First-principles data

At the rigid-ion Morse (force field) level, tetragonal Sr2TiSnO6 (I4/m) (remark: doubtful: the cell and its end members may not have kept one structure) shows an alloy formation enthalpy from the I4/mcm parent compounds SrTiO3 and SrSnO3 of -0.933 meV/atom.